Within r2SCAN ΔSCF on r2SCAN+rVV10 geometries, a C atom (in C10H24MoN3; bonded to 3 H and N; one of 2 alike) of the adsorbed product of the step O-H* + Mo(NtBu)2(NMe2)2 → O-Mo(NtBu)2(NMe2)* + HNMe2 on low-cristobalite SiO2 (101) facet terminated by single silanols at 4.9/nm² (coverage 0.61 per nm²) (remark: not checked against measurements; the product may have lower forms) is found to have a core-level C 1s binding-energy shift (relative to C bonded to 3 H and N in gaseous Mo(NtBu)2(NMe2)2) of 0.47 eV, an initial-state part of the C 1s shift (relative to C bonded to 3 H and N in gaseous Mo(NtBu)2(NMe2)2) of 0.97 eV and a final-state (screening) part of the C 1s shift (relative to C bonded to 3 H and N in gaseous Mo(NtBu)2(NMe2)2) of -0.50 eV.
Within HSE06 ΔSCF on r2SCAN+rVV10 geometries, a surface Ti atom (bonded to 4 O, and to 2 F of the adsorbate; 0.6 Å below the adsorbate-free surface's top heavy atom) beside reacted F2 (split into 2 × F (on Ti)) on clean (101) face of TiO2 in the anatase structure (coverage 0.86 per nm²) (remark: its lab check passed, but had no case like this; its calibration, in a metal, may not carry over; other products may be lower; less sure, as electrons probably drifted into a level that the hole pulls down; less sure for a transition metal in a compound) is found to have a Ti 2p3/2 binding energy (referenced to the vacuum level of the adsorbate-free surface, calibrated to one measured line) of 464.35 eV.